r2SCAN run on amorphous indium gallium zinc oxide with an atomic ratio of In:Ga:Zn = 2:1:3, O atom (bonded to 3 In and 1 Ga; 2.73 Å from the defect) at an O vacancy holding one H (charge +1; as H on metal; the missing O was bonded to 2 In, 1 Ga and 1 Zn; nearest metals Ga at 1.7 Å, In at 2.2 Å, In at 2.5 Å, Zn at 2.5 Å and Ga at 3.2 Å) (remark: not checked against measurements; a learned potential made the glass; without the cell's charged background, about 0.2 eV higher per unit of positive charge; with the core hole its sign may differ) finished: O 1s XPS binding energy shift (initial-state approximation) referenced to the mean of all O sites in the defect-free film = 0.17 eV, defect-induced initial-state shift in the O 1s binding energy of the same atom = 0.23 eV
r2SCAN run on amorphous In-Ga-Zn oxide (In:Ga:Zn = 5:1:6), O atom (bonded to 1 In and 3 Zn; 3.26 Å from the defect) at an O vacancy with one H 2.1 Å away (charge -1; as H on metal; the missing O was bonded to 2 In and 2 Zn; the metals nearest to the vacant site are In at 1.4 Å, Zn at 2.2 Å, Zn at 2.6 Å, Zn at 2.7 Å and In at 2.7 Å) (remark: not checked against measurements; a learned potential made the glass; the structure isn't a minimum in HSE06; it may ionize in a larger cell; metals trap two of the electrons, and in HSE06 such forms are almost never as stable as charge +1; without the cell's charged background, about 0.2 eV higher per unit of positive charge; with the core hole its sign may differ) finished: O 1s XPS binding energy shift (initial-state approximation) referenced to the mean of all O sites in the defect-free film = -0.10 eV, defect-induced initial-state shift in the O 1s binding energy of the same atom = 0.09 eV
r2SCAN run on amorphous In-Zn oxide (In:Zn = 1:5), O atom (bonded to 4 Zn; 3.06 Å from the defect) (the higher in shift of 2 such) at an O vacancy holding one H (charge -1; as H on metal; the missing O was bonded to 2 In and 2 Zn; nearest metals Zn at 1.8 Å, Zn at 2.0 Å, In at 2.3 Å, In at 2.7 Å and Zn at 3.4 Å) (remark: not checked against measurements; a learned potential made the glass; it may ionize in a larger cell; metals trap two of the electrons, and in HSE06 such forms are almost never as stable as charge +1; without the cell's charged background, about 0.2 eV higher per unit of positive charge; with the core hole its sign may differ) finished: O 1s XPS binding energy shift (initial-state approximation) referenced to the mean of all O sites in the defect-free film = 0.17 eV, defect-induced initial-state shift in the O 1s binding energy of the same atom = 0.07 eV
r2SCAN run on non-crystalline Ga2O3, O atom (bonded to 3 Ga; 3.60 Å from the defect) at interstitial H (charge +1; as a hydroxyl; nearest metals Ga at 2.4 Å, Ga at 2.5 Å, Ga at 2.5 Å, Ga at 2.6 Å and Ga at 3.0 Å) (remark: not checked against measurements; a learned potential made the glass; without the cell's charged background, about 0.2 eV higher per unit of positive charge; with the core hole its sign may differ) finished: O 1s XPS binding energy shift (initial-state approximation) referenced to the mean of all O sites in the defect-free film = -0.21 eV, defect-induced initial-state shift in the O 1s binding energy of the same atom = 0.27 eV
r2SCAN run on non-crystalline In-Ga oxide of metal composition In:Ga = 2:1, O atom (bonded to 2 In and 1 Ga; 3.08 Å from the defect) at an O vacancy (charge +2; the missing O was bonded to 2 In and 1 Ga; nearest metals In at 2.0 Å, In at 2.1 Å, Ga at 2.4 Å, In at 2.9 Å and Ga at 3.4 Å) (remark: not checked against measurements; a learned potential made the glass; includes a lasting rearrangement of the glass; without the cell's charged background, about 0.2 eV higher per unit of positive charge; with the core hole its sign may differ) finished: O 1s XPS binding energy shift (initial-state approximation) referenced to the mean of all O sites in the defect-free film = 0.19 eV, defect-induced initial-state shift in the O 1s binding energy of the same atom = 0.07 eV
r2SCAN run on non-crystalline In-Zn oxide of metal composition In:Zn = 1:2, O atom (bonded to 2 In and 2 Zn; 3.04 Å from the defect) at an O vacancy with one H 2.4 Å away (charge -1; as H on metal; the missing O was bonded to 2 In and 2 Zn; the metals nearest to the vacant site are In at 1.8 Å, Zn at 2.2 Å, In at 2.4 Å, Zn at 2.4 Å and Zn at 3.5 Å) (remark: not checked against measurements; a learned potential made the glass; it may ionize in a larger cell; metals trap two of the electrons, and in HSE06 such forms are almost never as stable as charge +1; without the cell's charged background, about 0.2 eV higher per unit of positive charge; with the core hole its sign may differ) finished: O 1s XPS binding energy shift (initial-state approximation) referenced to the mean of all O sites in the defect-free film = -0.23 eV, defect-induced initial-state shift in the O 1s binding energy of the same atom = -0.08 eV
r2SCAN run on non-crystalline Ga-Zn oxide of metal composition Ga:Zn = 5:1, O atom (bonded to 3 Ga; 3.77 Å from the defect) at interstitial H (charge -1; as a hydroxyl; nearest metals Ga at 2.5 Å, Ga at 2.8 Å, Ga at 2.8 Å, Ga at 2.8 Å and Zn at 3.2 Å) (remark: not checked against measurements; a learned potential made the glass; metals trap two of the electrons; without the cell's charged background, about 0.2 eV higher per unit of positive charge; with the core hole its sign may differ) finished: O 1s XPS binding energy shift (initial-state approximation) referenced to the mean of all O sites in the defect-free film = 0.49 eV, defect-induced initial-state shift in the O 1s binding energy of the same atom = -0.04 eV
r2SCAN run on amorphous In-Ga-Zn oxide (In:Ga:Zn = 1:4:1), O atom (bonded to 3 Ga; 3.50 Å from the defect) at interstitial H (charge +1; as a hydroxyl; nearest metals Zn at 2.5 Å, Ga at 2.5 Å, Ga at 2.6 Å, Zn at 2.6 Å and Ga at 2.7 Å) (remark: not checked against measurements; a learned potential made the glass; without the cell's charged background, about 0.2 eV higher per unit of positive charge; with the core hole its sign may differ) finished: O 1s XPS binding energy shift (initial-state approximation) referenced to the mean of all O sites in the defect-free film = 0.18 eV, defect-induced initial-state shift in the O 1s binding energy of the same atom = 0.32 eV
r2SCAN run on amorphous indium gallium zinc oxide with an atomic ratio of In:Ga:Zn = 1:2:1, O atom (bonded to 1 In, 2 Ga and 1 Zn; 3.70 Å from the defect) at an O vacancy (charge +2; the missing O was bonded to 2 Ga and 1 Zn; nearest metals Ga at 2.5 Å, Zn at 2.7 Å, Ga at 2.7 Å, Ga at 2.9 Å and Ga at 3.1 Å) (remark: not checked against measurements; a learned potential made the glass; without the cell's charged background, about 0.2 eV higher per unit of positive charge; with the core hole its sign may differ) finished: O 1s XPS binding energy shift (initial-state approximation) referenced to the mean of all O sites in the defect-free film = 0.38 eV, defect-induced initial-state shift in the O 1s binding energy of the same atom = 0.16 eV
r2SCAN run on amorphous indium gallium zinc oxide with an atomic ratio of In:Ga:Zn = 2:3:1, O atom (bonded to 1 In and 2 Ga; 2.45 Å from the defect) at interstitial H (charge +1; as a hydroxyl; nearest metals Zn at 2.3 Å, Zn at 2.4 Å, Ga at 2.4 Å, Ga at 2.5 Å and In at 3.0 Å) (remark: not checked against measurements; a learned potential made the glass; without the cell's charged background, about 0.2 eV higher per unit of positive charge; with the core hole its sign may differ) finished: O 1s XPS binding energy shift (initial-state approximation) referenced to the mean of all O sites in the defect-free film = -0.23 eV, defect-induced initial-state shift in the O 1s binding energy of the same atom = 0.02 eV
r2SCAN run on non-crystalline In-Zn oxide of metal composition In:Zn = 1:1, O atom (bonded to 3 In; to 3 In and 1 Zn without the defect; 2.84 Å from the defect) at an O vacancy (charge +2; the missing O was bonded to 2 In and 2 Zn; nearest metals In at 2.1 Å, In at 2.2 Å, Zn at 2.4 Å, Zn at 2.7 Å and Zn at 3.3 Å) (remark: not checked against measurements; a learned potential made the glass; without the cell's charged background, about 0.2 eV higher per unit of positive charge; with the core hole its sign may differ) finished: O 1s XPS binding energy shift (initial-state approximation) referenced to the mean of all O sites in the defect-free film = -0.36 eV, defect-induced initial-state shift in the O 1s binding energy of the same atom = -0.33 eV
r2SCAN run on amorphous indium gallium zinc oxide with an atomic ratio of In:Ga:Zn = 10:1:1, O atom (bonded to 2 In and 1 Zn; to 3 In and 1 Zn without the defect; 3.85 Å from the defect) at an O vacancy (charge 0; the missing O was bonded to 3 In; nearest metals In at 2.1 Å, In at 2.2 Å, In at 2.8 Å, In at 3.6 Å and In at 3.6 Å) (remark: not checked against measurements; a learned potential made the glass; it may ionize in a larger cell; includes a lasting rearrangement of the glass; with the core hole its sign may differ) finished: O 1s XPS binding energy shift (initial-state approximation) referenced to the mean of all O sites in the defect-free film = -0.43 eV, defect-induced initial-state shift in the O 1s binding energy of the same atom = -0.53 eV
r2SCAN run on non-crystalline Ga-Zn oxide of metal composition Ga:Zn = 2:1, O atom (bonded to 2 Ga and 2 Zn; to 2 Ga and 1 Zn without the defect; 2.77 Å from the defect) at an O vacancy holding one H (charge -1; as H on metal; the missing O was bonded to 2 Ga and 1 Zn; nearest metals Ga at 1.7 Å, Zn at 2.0 Å, Ga at 2.5 Å, Zn at 3.0 Å and Ga at 3.1 Å) (remark: not checked against measurements; a learned potential made the glass; metals trap two of the electrons; without the cell's charged background, about 0.2 eV higher per unit of positive charge; with the core hole its sign may differ) finished: O 1s XPS binding energy shift (initial-state approximation) referenced to the mean of all O sites in the defect-free film = -0.12 eV, defect-induced initial-state shift in the O 1s binding energy of the same atom = 0.22 eV
r2SCAN run on non-crystalline In-Ga oxide of metal composition In:Ga = 3:1, O atom (bonded to 4 In; 2.86 Å from the defect) at an O vacancy (charge +2; the missing O was bonded to 4 In; nearest metals In at 2.2 Å, In at 2.4 Å, In at 2.7 Å, In at 2.7 Å and In at 3.3 Å) (remark: not checked against measurements; a learned potential made the glass; includes a lasting rearrangement of the glass; without the cell's charged background, about 0.2 eV higher per unit of positive charge; with the core hole its sign may differ) finished: O 1s XPS binding energy shift (initial-state approximation) referenced to the mean of all O sites in the defect-free film = 0.60 eV, defect-induced initial-state shift in the O 1s binding energy of the same atom = 0.36 eV
r2SCAN run on a-InGaZnO4 (cooling rate 3 K/ps), O atom (bonded to 2 In and 1 Zn; to 3 In without the defect; 2.07 Å from the defect) at an O vacancy (charge +2; the missing O was bonded to 2 In, 1 Ga and 1 Zn; nearest metals Zn at 2.3 Å, Ga at 2.3 Å, In at 2.4 Å, In at 2.4 Å and Zn at 3.7 Å) (remark: not checked against measurements; a learned potential made the glass; without the cell's charged background, about 0.2 eV higher per unit of positive charge; with the core hole its sign may differ) finished: O 1s XPS binding energy shift (initial-state approximation) referenced to the mean of all O sites in the defect-free film = 0.07 eV, defect-induced initial-state shift in the O 1s binding energy of the same atom = 0.36 eV
r2SCAN run on amorphous In-Zn oxide (In:Zn = 2:1), O atom (bonded to 2 In and 2 Zn; 2.95 Å from the defect) at an O vacancy (charge +2; the missing O was bonded to 4 In and 1 Zn; nearest metals Zn at 2.3 Å, In at 2.4 Å, In at 2.4 Å, In at 2.5 Å and In at 2.8 Å) (remark: not checked against measurements; a learned potential made the glass; includes a lasting rearrangement of the glass; without the cell's charged background, about 0.2 eV higher per unit of positive charge; with the core hole its sign may differ) finished: O 1s XPS binding energy shift (initial-state approximation) referenced to the mean of all O sites in the defect-free film = 0.65 eV, defect-induced initial-state shift in the O 1s binding energy of the same atom = 0.51 eV
r2SCAN run on non-crystalline In-Zn oxide of metal composition In:Zn = 1:3, O atom (bonded to 4 Zn; 3.45 Å from the defect) at an O vacancy (charge +2; the missing O was bonded to 1 In and 3 Zn; nearest metals Zn at 2.1 Å, Zn at 2.1 Å, In at 2.5 Å, Zn at 2.8 Å and In at 3.3 Å) (remark: not checked against measurements; a learned potential made the glass; without the cell's charged background, about 0.2 eV higher per unit of positive charge; with the core hole its sign may differ) finished: O 1s XPS binding energy shift (initial-state approximation) referenced to the mean of all O sites in the defect-free film = 0.20 eV, defect-induced initial-state shift in the O 1s binding energy of the same atom = 0.09 eV
r2SCAN run on amorphous In-Ga oxide (In:Ga = 1:1), O atom (bonded to 1 In and 2 Ga; 3.19 Å from the defect) at interstitial H (charge -1; as H on metal; nearest metals Ga at 1.7 Å, In at 1.8 Å, Ga at 2.7 Å, In at 3.1 Å and Ga at 3.3 Å) (remark: not checked against measurements; a learned potential made the glass; usually not the lowest form at this charge; includes a lasting rearrangement of the glass; without the cell's charged background, about 0.2 eV higher per unit of positive charge; with the core hole its sign may differ) finished: O 1s XPS binding energy shift (initial-state approximation) referenced to the mean of all O sites in the defect-free film = 0.17 eV, defect-induced initial-state shift in the O 1s binding energy of the same atom = 0.36 eV
r2SCAN run on non-crystalline In-Ga oxide of metal composition In:Ga = 1:5, O atom (bonded to 1 In and 2 Ga; 1.62 Å from the defect) at an O vacancy holding two H (charge +2; as one H on metal and a hydroxyl; the missing O was bonded to 3 Ga; nearest metals Ga at 1.8 Å, Ga at 2.1 Å, Ga at 2.1 Å, Ga at 3.1 Å and Ga at 3.6 Å) (remark: not checked against measurements; a learned potential made the glass; without the cell's charged background, about 0.2 eV higher per unit of positive charge; with the core hole its sign may differ) finished: O 1s XPS binding energy shift (initial-state approximation) referenced to the mean of all O sites in the defect-free film = 0.23 eV, defect-induced initial-state shift in the O 1s binding energy of the same atom = 0.66 eV
r2SCAN run on amorphous indium gallium zinc oxide with an atomic ratio of In:Ga:Zn = 3:1:2, O atom (bonded to 2 In and 1 Ga; to 1 In, 1 Ga and 1 Zn without the defect; 3.27 Å from the defect) at interstitial H (charge -1; as a hydroxyl; nearest metals Ga at 2.3 Å, In at 2.6 Å, In at 2.8 Å, In at 2.8 Å and Ga at 3.0 Å) (remark: not checked against measurements; a learned potential made the glass; it may ionize in a larger cell; metals trap two of the electrons, and in HSE06 such forms are almost never as stable as charge +1; without the cell's charged background, about 0.2 eV higher per unit of positive charge; with the core hole its sign may differ) finished: O 1s XPS binding energy shift (initial-state approximation) referenced to the mean of all O sites in the defect-free film = -0.47 eV, defect-induced initial-state shift in the O 1s binding energy of the same atom = -0.37 eV
r2SCAN run on amorphous In-Ga-Zn oxide (In:Ga:Zn = 1:1:2), O atom (bonded to 1 Ga and 3 Zn; 3.06 Å from the defect) (the lower in shift of 2 such) at interstitial H (charge -1; as H on metal; nearest metals Zn at 1.6 Å, In at 1.9 Å, Ga at 2.5 Å, Ga at 3.0 Å and Ga at 3.4 Å) (remark: not checked against measurements; a learned potential made the glass; usually not the lowest form at this charge; includes a lasting rearrangement of the glass; without the cell's charged background, about 0.2 eV higher per unit of positive charge; with the core hole its sign may differ) finished: O 1s XPS binding energy shift (initial-state approximation) referenced to the mean of all O sites in the defect-free film = -0.16 eV, defect-induced initial-state shift in the O 1s binding energy of the same atom = 0.03 eV
r2SCAN run on amorphous indium gallium zinc oxide with an atomic ratio of In:Ga:Zn = 1:3:6, O atom (bonded to 1 In and 3 Zn; 2.70 Å from the defect) at an O vacancy holding one H (charge -1; as H on metal; the missing O was bonded to 3 In and 1 Zn; nearest metals In at 2.1 Å, Zn at 2.3 Å, In at 2.4 Å, In at 2.4 Å and In at 3.1 Å) (remark: not checked against measurements; a learned potential made the glass; it may ionize in a larger cell; metals trap two of the electrons, and in HSE06 such forms are almost never as stable as charge +1; without the cell's charged background, about 0.2 eV higher per unit of positive charge; with the core hole its sign may differ) finished: O 1s XPS binding energy shift (initial-state approximation) referenced to the mean of all O sites in the defect-free film = 0.21 eV, defect-induced initial-state shift in the O 1s binding energy of the same atom = -0.07 eV
r2SCAN run on non-crystalline Ga-Zn oxide of metal composition Ga:Zn = 1:2, O atom (neighbours Zn at 1.93 Å (which has 4 O), Zn at 1.94 Å (4 O), Zn at 1.96 Å (4 O), Zn at 2.05 Å (5 O); 2.56 Å from the defect) at an O vacancy (charge 0; the missing O was bonded to 1 Ga and 3 Zn; nearest metals Ga at 1.4 Å, Zn at 1.6 Å, Zn at 2.2 Å, Zn at 2.3 Å and Zn at 3.2 Å) (remark: not checked against measurements; a learned potential made the glass; with the core hole its sign may differ) finished: O 1s XPS binding energy shift (initial-state approximation) referenced to the mean of all O sites in the defect-free film = -0.02 eV, defect-induced initial-state shift in the O 1s binding energy of the same atom = 0.44 eV
r2SCAN run on amorphous indium gallium zinc oxide with an atomic ratio of In:Ga:Zn = 2:1:2, O atom (bonded to 3 In and 1 Zn; 3.79 Å from the defect) at an O vacancy holding one H (charge +1; as H on metal; the missing O was bonded to 2 Ga and 1 Zn; nearest metals Ga at 1.7 Å, Zn at 2.1 Å, Ga at 2.8 Å, Zn at 2.9 Å and In at 3.4 Å) (remark: not checked against measurements; a learned potential made the glass; includes a lasting rearrangement of the glass; without the cell's charged background, about 0.2 eV higher per unit of positive charge; with the core hole its sign may differ) finished: O 1s XPS binding energy shift (initial-state approximation) referenced to the mean of all O sites in the defect-free film = -0.05 eV, defect-induced initial-state shift in the O 1s binding energy of the same atom = 0.16 eV